According to MS1, orthorhombic TiRuAl4 [Cmmm] has a calculated VBM–CBM gap of 0.00 eV.
According to r2SCAN+D3(BJ)-ATM, NbSbP2O10 [P4mm] (+1.6% biaxial strain in the (001) plane) has an atomic volume of 11.9 Å³ per atom.